Computed values

Formula & Space group & Functional & Result \\
\hline
GeSb₂Te₄ & R3m, rhombohedral & r2SCAN+rVV10 & hole mass (in the ab plane) 0.19 m_e; hole mass (along c) 0.69 m_e \\
Y₃Ru₂Zn₉ & Immm, orthorhombic & r²SCAN & permittivity at 633 nm (ε1) -10; permittivity at 633 nm (ε2) 18 \\
Ta₃WCr₈ & P3m1, trigonal & r²SCAN & plasma frequency 2.93 eV; rms Fermi velocity 2.23 ×10⁵ m/s; resistivity times mean free path 13.4 ×10⁻¹⁶ Ω m²; lowest plasma frequency 2.92 eV; highest plasma frequency 2.95 eV; resistivity times mean free path along best axis 12.5 ×10⁻¹⁶ Ω m² \\
Sr₂Rh₂ZnIn & Ibam, orthorhombic & r²SCAN & plasma frequency 3.53 eV; rms Fermi velocity 5.56 ×10⁵ m/s; resistivity times mean free path 23.8 ×10⁻¹⁶ Ω m²; lowest plasma frequency 2.02 eV; highest plasma frequency 4.09 eV; resistivity times mean free path along best axis 18.4 ×10⁻¹⁶ Ω m² \\